Simulation summary

compound & case & method & remark & result \\
\hline
hydrogenated amorphous silicon, with 10% H (modelled as H12Si108) & reaction Si-Si + CH3OH → Si-OCH3 + H-Si of one molecule with one Si-Si bond, at one 2.45 Å bond picked for a low transition state, with the attacked Si bonded to 1 H and 3 Si, and the leaving Si to 4 Si at angles of 109°, 119° and 122° to the bond, with the molecule beside it, before it reacts & r²SCAN+rVV10 & a learned potential made the glass & attacked-Si Bader charge 0.48 e; AIM charge on the departing silicon atom 0.02 e; Bader charge of the molecule-derived O -1.19 e; Bader charge of the transferred hydrogen 0.60 e \\
Si₄₀O₇₀ model of amorphous SiOₓ with x = 1.75 & reaction Si-O + HCl → Si-Cl + H-O of one molecule with one Si-O bond, in the final state of the reaction at Si in 4-fold O coordination, cleaving a typical 1.63 Å bond to O that linked 2 Si at an angle of 137° & r²SCAN+rVV10 & the glass is a bond-switching model & attacked-Si Bader charge 3.18 e; AIM charge on the departing oxygen atom -1.46 e; Bader charge of the molecule-derived Cl -0.75 e; Bader charge of the transferred hydrogen 0.65 e \\
amorphous silicon oxycarbide with 9% C and no H (modelled as Si42C10O64) & reaction Si-O + CH3OH → Si-OCH3 + H-O of one molecule with one Si-O bond, at one 1.67 Å bond picked as typical, with the attacked Si bonded to 3 O and 1 C, and the leaving O to 2 Si at an angle of 131° to the bond, before the molecule comes & r²SCAN+rVV10 & the glass is a bond-switching model & attacked-Si Bader charge 3.09 e; AIM charge on the departing oxygen atom -1.62 e \\
non-crystalline SiOCN with 11 atom % H (represented by Si₄₀O₄₀N₁₈C₁₀H₁₄) & reaction Si-N + H2S → Si-SH + H-N of one molecule with one Si-N bond, at one 1.74 Å bond picked as typical, with the attacked Si bonded to 3 O and 1 N, and the leaving N to 1 H and 2 Si at angles of 107° and 139° to the bond, at the transition state & r²SCAN+rVV10 & the glass is a bond-switching model; the attacked bond doesn't fully break & attacked-Si Bader charge 3.16 e; AIM charge on the departing nitrogen atom -1.77 e; Bader charge of the molecule-derived S -0.39 e; Bader charge of the transferred hydrogen 0.35 e \\